According to r²SCAN, Co7Ge4 [No. 194] has a volume per atom of 11.8 A^3/atom. According to r²SCAN, Rh3Ge2 [No. 164] has a bulk elastic modulus of 192 GPa. At the r²SCAN level, MgK2O2 [No. 72] shows a volume per atom of 16.8 A^3/atom. At the r²SCAN level, Nb3BiNa11KO16 [No. 5] shows a formation enthalpy of -2.19 eV atom⁻¹. According to r2SCAN+rVV10, Zn3BeO4 [P-43m] (no spin) has a volumetric mass density of 5.45 g cm⁻³ and an energy of cohesion of 4.49 eV atom⁻¹. According to r2SCAN+rVV10, Sb2SiSe4 [No. 84] has a volume per atom of 35.6 A^3/atom. According to r²SCAN, Al2Mg3As4 [No. 111] has a calculated band gap Eg of 0.71 eV. At the r²SCAN level, MnPd15S16 [C2/m] shows a volume per atom of 17.5 A^3/atom. According to r²SCAN, In4TiRu(BO3)6 [P-1] has a volume per atom of 10.1 A^3/atom. At the HSEsol level, Cu7BiK40O16Se8 [No. 44] shows a net magnetic moment μ of 0.00 μB/atom. At the r²SCAN level, La12ThAl3N6 [P4/mmm] shows an energy relative to competing phases of 28 meV per atom and a total density of states (TDOS) at EF of 0.47 per eV per atom. According to r²SCAN, GaFe4Mn [No. 2] has a net magnetic moment μ of 2.31 μB/atom.